First-principles data

[r2SCAN] YMgHg2 in Fm-3m, cubic: resistivity at 300 K of a square wire 8 nm wide in r2SCAN = 21.3 μΩ cm